Simulation summary

crystal	case	method	length of the C–O bond [Å]	shortest bond distance r(C–C) [Å]	greatest internuclear distance between two C atoms bonded to each other [Å]	minimum C-H bond length [Å]	longest C–H bond distance [Å]
gaseous cyclohexanone⁺	doublet, cation of: cyclohexanone	ωB97X-D3(BJ)	1.190	1.529	1.549	1.098	1.105